Simulation summary

At the r²SCAN level, the (310) surface of Ta4NbW4 [I4/mmm] shows a surface energy of 3.29 J/m^2.
At the r²SCAN level, the (0001) surface of Rh3Sn2 [P-3m1] shows a surface energy of 1.23 J/m^2.
According to r²SCAN, the (111) surface of Er4Zr3O12 [P-1] has a surface energy of 1.02 J/m^2.
According to r²SCAN, the (0001) surface of Zn18NbW17N36 [P-6m2] has a surface energy of 1.76 J/m^2.
At the r²SCAN+rVV10 level, the (001) surface of Sc2Sn2O7 [P21/m] shows a surface energy of 0.65 J/m^2.
According to r²SCAN, the (20-21) surface of Sr3Ga3SbSi2O14 [P321] (remark: may be polar) has a surface energy of 1.42 J/m^2.
At the r²SCAN level, the (101) surface of GeSiSe4 [I-4] shows a surface energy of 0.51 J/m^2.
At the r²SCAN+rVV10 level, the (0001) surface of Hf4SnC3 [P63/mmc] shows a surface energy of 2.21 J/m^2.